First-principles data

| Formula | Symmetry | Case | Theory | Remark | Electron band mass [m0] | expt. |
|---|---|---|---|---|---|---|
| orthorhombic Zr3HfO8 | Amm2, No. 38 | -1% biaxial strain in the (001) plane | GGA-PBEsol | - | 0.81 | - |
| cubic GaP | - | - | GGA-PBE | doubtful | 0.10 | electron mass = 0.35 m_e (298 K) |
| orthorhombic H2SeO4 | P2_12_12_1, No. 19 | - | LDA | - | 0.61 | - |
| orthorhombic PtRb2S2 | Immm, No. 71 | - | GGA-PBE | - | 0.72 | - |
| hexagonal AgCl | P6_3mc, No. 186 | - | GGA-PBE | - | 0.30 | AgCl (Fm-3m): electron mass = 0.43 m_e (polaron mass, cyclotron resonance) |
| cubic AlLaO3 | - | -1% uniaxial strain along [110] | SCAN | - | 0.54 | - |
| orthorhombic Ti3Sr2BaO9 | Cmmm, No. 65 | - | revPBE | - | 0.59 | - |
| rhombohedral Al3Sc4N7 | R-3m, No. 166 | -3% biaxial strain in the (0001) plane | GGA-PBEsol | - | 0.32 | - |
| monoclinic ZnCd2MgO4 | Pm, No. 6 | +0.8% biaxial strain in the (100) plane | GGA-PBEsol | - | 0.14 | - |
| orthorhombic CoMgO2 | Ama2, No. 40 | - | GGA-PBE | doubtful | 2.59 | - |
| rhombohedral NbBiLi2O6 | R3, No. 146 | - | GGA-PBEsol | - | 0.75 | - |
| tetragonal ZrHf3S8 | P-4m2, No. 115 | on the lattice of Hf3TiS8 | GGA-PBE | - | 0.47 | - |